DFT results

With optB88-vdW, we obtain for InGa3AlN5 in Imm2 (remark: doubtful: it includes the strain energy of another functional's geometry) a ΔE_f of -0.67 eV atom⁻¹.
With rVV10, we obtain for ordered Sn0.5Ge0.5S2 in P21 a ΔE_f of -0.35 eV atom⁻¹.
With OFR2, we obtain for Ga4AlNSb4 in R3m (remark: doubtful: it includes the strain energy of another functional's geometry) a ΔE_f of 0.02 eV atom⁻¹.
Calculations on V6SnSb in Pm-3 with r2SCAN+SOC yield a ΔE_f of -0.20 eV atom⁻¹.
With r2SCAN, we obtain for Ti2Sn in P63/mmc a ΔE_f of -0.38 eV atom⁻¹.
With HSE06, we obtain for InAlGa2Sb4 in Amm2 a ΔE_f of -0.24 eV atom⁻¹.
Calculations on Ag2Al2Se3Te in C2 with optB86b-vdW (remark: doubtful: it includes the strain energy of another functional's geometry) yield a ΔE_f of -0.51 eV atom⁻¹.
Calculations on Cd5ZnS4Se2 in Cm with LDA (remark: doubtful: it includes the strain energy of another functional's geometry) yield a ΔE_f of -0.63 eV atom⁻¹.
Calculations on SnPo in F-43m with PBEsol yield a ΔE_f of 0.15 eV atom⁻¹.
Calculations on ordered Ge2.5Si1.5C3 in Cm with HSE06 yield a ΔE_f of 0.48 eV atom⁻¹.
Calculations on SnPtS2TeSe in C2/m with SCAN+rVV10 (remark: doubtful: it includes the strain energy of another functional's geometry) yield a ΔE_f of -0.47 eV atom⁻¹.
With HSE06, we obtain for CaMgS2O8 in P-3m1 a ΔE_f of -2.21 eV atom⁻¹.
With HSE06, we obtain for BaMgAu2Al2 in P-3m1 a ΔE_f of -0.59 eV atom⁻¹.
With r2SCAN+rVV10, we obtain for Mo2PdTe3Se3 in R3 a ΔE_f of -0.24 eV atom⁻¹.
With r2SCAN, we obtain for LaPt2Zn2 in P4/mmm a ΔE_f of -0.89 eV atom⁻¹.
With PBEsol, we obtain for CsScS2 in P-3m1 a ΔE_f of -1.72 eV atom⁻¹.
Calculations on CdSc2O in R3m with PBEsol yield a ΔE_f of -1.62 eV atom⁻¹.
Calculations on YSAt in P21/m with PBEsol yield a ΔE_f of -1.74 eV atom⁻¹.
Calculations on Co3NiCu8 in P-3m1 with LDA (remark: doubtful: it includes the strain energy of another functional's geometry) yield a ΔE_f of 0.11 eV atom⁻¹.
With PET-OMat-S (machine-learned potential), we obtain for Co2AlSi2 in P-3m1 a ΔE_f of -0.53 eV atom⁻¹.
Calculations on Al4TeSe3At4 in P1 with rVV10 yield a ΔE_f of -0.67 eV atom⁻¹.
Calculations on La3As2S in P-3m1 with revTPSS yield a ΔE_f of -1.84 eV atom⁻¹.
Calculations on BAl4N2As3 in I-4m2 with WC (remark: doubtful: it includes the strain energy of another functional's geometry) yield a ΔE_f of -0.54 eV atom⁻¹.
With PET-OMat-S+D3(BJ) (machine-learned potential), we obtain for Sr2Ca2IBr7 in Cm a ΔE_f of -2.31 eV atom⁻¹.